Calculated properties

CuCd2GaTe4 (space group I-4); r²SCAN; calculated band gap: 0.7 eV
zincblende cadmium sulfide (space group F-43m, #216); r²SCAN; calculated band gap: 1.5 eV [observed: band gap 2.4 eV (zincblende, 300 K, direct)]